Simulation summary

4H-SiC (P63mc), Cl on C's site next to interstitial O, 4H polytype, charge 0, spin 1/2, on the quasi-cubic site of C, about Cs symmetry, nucleus: Si with 4 C at 1.87 to 1.90 Å and 1 Si at 2.59 Å, 2.59 Å from the atom with the most spin, mean of 2 alike | r2SCAN on HSE06 geometries (remark: rough, as it's sensitive to the k-mesh; the isotropic part lacks core polarization) | ²⁹Si Fermi contact term -17.9 MHz | silicon-29 dipolar hyperfine coupling constant (A∥ − A_iso)/2 -1.48 MHz
diamond cubic Si, niobium in an interstitial position (Nb_{i}), charge 0, spin 1/2, about C3v symmetry, nucleus: Si with 4 Si at 2.35 to 2.36 Å, 6.09 Å from the atom with the most spin, mean of 6 alike | hybrid DFT (HSE06) (remark: sensitive to the k-mesh; the isotropic part lacks core polarization) | ²⁹Si Fermi contact term -6.62 MHz | silicon-29 dipolar hyperfine coupling constant (A∥ − A_iso)/2 -0.49 MHz
β-N4Si3, sulfur on the nitrogen site (S_{N}), charge -2, spin 1/2, on the N site with 3 Si at a mean 1.74 Å, about C1 symmetry, nucleus: Si with 3 N at 1.79 to 1.80 Å and 1 S at 2.21 Å, with the most spin | r2SCAN on HSE06 geometries (remark: this charge is never the stable one; the isotropic part lacks core polarization) | ²⁹Si Fermi contact term -457 MHz | silicon-29 dipolar hyperfine coupling constant (A∥ − A_iso)/2 -33.9 MHz